First-principles data

rhombohedral Li₂TlSbBr₆ (R3̄, No. 148) by HSE06 hybrid DFT => calculated VBM–CBM gap 3.1 eV
Sc6Zn2HgAl3 (Cmmm) by r2SCAN meta-GGA => average bond length from Hg to its 8 closest atoms 2.942 Å
Zr2TaNbGe2 (Immm), -3% biaxial strain in the (001) plane by HISS => density of states within about 0.2 eV of the Fermi energy 0.305 states/eV per atom, strain energy per atom 40.02 meV per atom, average of the two in-plane principal stresses (tension taken as positive) -12.24 GPa
tetragonal TiPd₂Zn (I4/mmm, No. 139) by PET-OMAD-S (machine-learned potential) => C44 80.84 GPa, Poisson's ratio (Voigt–Reuss–Hill average) 0.336
monoclinic Mg₂Ge₂P₃As (C2, No. 5) by vdW-DF3-opt1 (remark: doubtful: it includes the strain energy of another functional's geometry) => E_f -0.3 eV/atom
orthorhombic Cu₂Ti₄SbP₅ (Fmm2, No. 42) by r2SCAN meta-GGA => ρ 5.370 g cm⁻³, average nearest-neighbor distance 2.505 Å, cell parameter a 6.908 Å, lattice parameter b 6.908 Å, c lattice constant 15.43 Å, average bond length from Sb to its 5 closest atoms 2.665 Å
orthorhombic HfZrB₄ (Pmmm, No. 47) by DFT (PBEsol) => atomic volume 10 A^3/atom
tetragonal AgHg₂ScSe₄ (I4̄2m, No. 121) by DFT-LDA (remark: without LO-TO splitting) => maximum zone-center phonon frequency (no LO-TO splitting) 282 cm-1
trigonal YPd₂ZnGa₂ (P3̄m1, No. 164) by HSE06 hybrid DFT => density of states within about 0.2 eV of the Fermi energy 0.361 states/eV per atom
Y2RhPd (Fm-3m) by r2SCAN meta-GGA => density of states within about 0.2 eV of the Fermi energy 0.502 states/eV per atom, Fermi-surface average of vF 6.860 10⁵ m/s, Drude plasma energy ħω_p averaged over directions 5.694 eV, directionally averaged resistivity–mean free path product 11.01 10⁻¹⁶ Ω m²
Hg4BeS4Te (Imm2) by BEEF-vdW => atomic volume 26 A^3/atom
epsilon-HfH₂ by PET-OMAD-S (machine-learned potential) => Voigt–Reuss–Hill shear modulus 30.74 GPa, isotropic Young's modulus in the Voigt–Reuss–Hill (VRH) scheme 86.49 GPa, C11 216.2 GPa, C12 135.6 GPa, C13 133.5 GPa, C33 169.8 GPa